First-principles data

When CsTlTiF6 in P3m1 is calculated with PBEsol, the bulk modulus B is 11 GPa.
We ran r²SCAN on FeTeS in Pmn21 and found that its bulk modulus B is 116 GPa.
When Zn4TeSeS2 in P-42m is calculated with Stillinger-Weber (force field), the bulk modulus B is 81 GPa.
We ran PBEsol on InGaAlN3 in Cm and found that its bulk modulus B is 173 GPa.